Simulation summary

LuAlNb2O8 [Cm] | PBEsol+DMFT | largest long-lived d-shell local moment in the paramagnetic state 0.000 μB | largest instantaneous d-shell magnetic moment 1.373 μB
Lu2CuO4 [Cmce] | PBEsol+DMFT | largest long-lived d-shell local moment in the paramagnetic state 0.795 μB | largest instantaneous d-shell magnetic moment 0.920 μB
RhFeF6 [R-3, No. 148] | PBEsol+DMFT | largest long-lived d-shell local moment in the paramagnetic state 4.818 μB | largest instantaneous d-shell magnetic moment 4.836 μB
CrAs2 [C2/m], +1.5% uniaxial strain along [001] | PBEsol+DMFT | largest long-lived d-shell local moment in the paramagnetic state 0.384 μB | largest instantaneous d-shell magnetic moment 2.000 μB | mass enhancement m*/m 1.365
Sn2NiSrGe [I4mm, No. 107] | PBEsol+DMFT | largest long-lived d-shell local moment in the paramagnetic state 0.023 μB | largest instantaneous d-shell magnetic moment 0.943 μB | mass enhancement m*/m 1.069
RhPt2Al2 [P-3m1] | PBEsol+DMFT | largest long-lived d-shell local moment in the paramagnetic state 0.000 μB | largest instantaneous d-shell magnetic moment 1.092 μB | mass enhancement m*/m 1.040
MnNaSb [P4/nmm, No. 129] | PBEsol+DMFT | largest long-lived d-shell local moment in the paramagnetic state 4.786 μB | largest instantaneous d-shell magnetic moment 4.809 μB
CuSrLiF6 [P312, No. 149] | PBEsol+DMFT | largest long-lived d-shell local moment in the paramagnetic state 1.791 μB | largest instantaneous d-shell magnetic moment 1.840 μB
Mo2TaTiO6 [R3, No. 146], on the lattice of TiVMo2O6 | PBEsol+DMFT | largest long-lived d-shell local moment in the paramagnetic state 1.470 μB | largest instantaneous d-shell magnetic moment 2.054 μB
PtIrMoW [Pmmm, No. 47] | PBEsol+DMFT | largest long-lived d-shell local moment in the paramagnetic state 0.141 μB | largest instantaneous d-shell magnetic moment 1.742 μB | mass enhancement m*/m 1.071
Al4Fe5Si [P4/mmm, No. 123], +3% biaxial strain in the (110) plane | PBEsol+DMFT | largest long-lived d-shell local moment in the paramagnetic state 0.671 μB | largest instantaneous d-shell magnetic moment 1.757 μB | mass enhancement m*/m 1.709
B19 TiPt [Pmma], +3.38% shear strain between [100] and [010] | PBEsol+DMFT | largest long-lived d-shell local moment in the paramagnetic state 0.213 μB | largest instantaneous d-shell magnetic moment 1.615 μB | mass enhancement m*/m 1.207
Heusler AlCo2Ti | PBEsol+DMFT | largest long-lived d-shell local moment in the paramagnetic state 0.352 μB | largest instantaneous d-shell magnetic moment 1.582 μB | mass enhancement m*/m 1.675
MoPt3 [Pm-3m], on the lattice of CrPt3 | PBEsol+DMFT | largest long-lived d-shell local moment in the paramagnetic state 0.716 μB | largest instantaneous d-shell magnetic moment 1.943 μB | mass enhancement m*/m 1.327
MnCo7 [Fm-3m] | PBEsol+DMFT | largest long-lived d-shell local moment in the paramagnetic state 2.875 μB | largest instantaneous d-shell magnetic moment 3.230 μB
A15 Mo3Sn [Pm-3n] | PBEsol+DMFT | largest long-lived d-shell local moment in the paramagnetic state 0.074 μB | largest instantaneous d-shell magnetic moment 1.768 μB | mass enhancement m*/m 1.119
Co2LaSiGe [I4mm, No. 107] | PBEsol+DMFT | largest long-lived d-shell local moment in the paramagnetic state 0.229 μB | largest instantaneous d-shell magnetic moment 1.416 μB | mass enhancement m*/m 1.329
Ni2ZnCa2 [Immm, No. 71], -0.8% biaxial strain in the (100) plane | PBEsol+DMFT | largest long-lived d-shell local moment in the paramagnetic state 0.048 μB | largest instantaneous d-shell magnetic moment 0.880 μB | mass enhancement m*/m 1.160
AlMgGa4Ni6 [I4/mmm, No. 139] | PBEsol+DMFT | largest long-lived d-shell local moment in the paramagnetic state 0.057 μB | largest instantaneous d-shell magnetic moment 0.959 μB | mass enhancement m*/m 1.216
Mo4TaW [Cmmm, No. 65] | PBEsol+DMFT | largest long-lived d-shell local moment in the paramagnetic state 0.050 μB | largest instantaneous d-shell magnetic moment 1.735 μB | mass enhancement m*/m 1.061
AlTiSb [P4/nmm, No. 129] | PBEsol+DMFT | largest long-lived d-shell local moment in the paramagnetic state 0.310 μB | largest instantaneous d-shell magnetic moment 1.680 μB | mass enhancement m*/m 1.248
Pt2PdPbO6 [Cmmm, No. 65] | PBEsol+DMFT | largest long-lived d-shell local moment in the paramagnetic state 0.093 μB | largest instantaneous d-shell magnetic moment 0.864 μB | mass enhancement m*/m 1.045
Mo2Si [I4/mcm, No. 140], +3.6% shear strain between [100] and [001] | PBEsol+DMFT | largest long-lived d-shell local moment in the paramagnetic state 0.135 μB | largest instantaneous d-shell magnetic moment 1.764 μB | mass enhancement m*/m 1.117
NbTiHf2N [P4/mmm, No. 123] | PBEsol+DMFT | largest long-lived d-shell local moment in the paramagnetic state 0.127 μB | largest instantaneous d-shell magnetic moment 1.768 μB | mass enhancement m*/m 1.095
AgCoSc2 [P4/mmm, No. 123], at 6 GPa | PBEsol+DMFT | largest long-lived d-shell local moment in the paramagnetic state 0.369 μB | largest instantaneous d-shell magnetic moment 1.466 μB | mass enhancement m*/m 1.366
Mn2As [P4/nmm], +3% uniaxial strain along [100] | PBEsol+DMFT | largest long-lived d-shell local moment in the paramagnetic state 3.694 μB | largest instantaneous d-shell magnetic moment 3.815 μB
Ni2Pt2Co [I4mm, No. 107] | PBEsol+DMFT | largest long-lived d-shell local moment in the paramagnetic state 1.364 μB | largest instantaneous d-shell magnetic moment 1.801 μB | mass enhancement m*/m 2.595
Co2LuCaGe2 [C2/m, No. 12] | PBEsol+DMFT | largest long-lived d-shell local moment in the paramagnetic state 0.261 μB | largest instantaneous d-shell magnetic moment 1.442 μB | mass enhancement m*/m 1.397
RuLaGe [P6_3/mmc, No. 194] | PBEsol+DMFT | largest long-lived d-shell local moment in the paramagnetic state 0.084 μB | largest instantaneous d-shell magnetic moment 1.503 μB | mass enhancement m*/m 1.091
Co2Ni4In2BC [I4/mmm] | PBEsol+DMFT | largest long-lived d-shell local moment in the paramagnetic state 0.396 μB | largest instantaneous d-shell magnetic moment 1.454 μB | mass enhancement m*/m 1.533
In5RuLu [P4/mmm, No. 123] | PBEsol+DMFT | largest long-lived d-shell local moment in the paramagnetic state 0.097 μB | largest instantaneous d-shell magnetic moment 1.441 μB | mass enhancement m*/m 1.077
1T-chromium diselenide | PBEsol+DMFT | largest long-lived d-shell local moment in the paramagnetic state 2.741 μB | largest instantaneous d-shell magnetic moment 3.096 μB